Calculated properties

hybrid DFT (HSE06) run on 2H-molybdenum diselenide (space group P6_3/mmc), point defect Sn_{Se} (remark: this charge state isn't settled) finished: distance from the Sn atom to its nearest neighbour, Mo (charge +1) = 2.94 Å, displacement of the Sn atom from the lattice site (charge +1) = 0.61 Å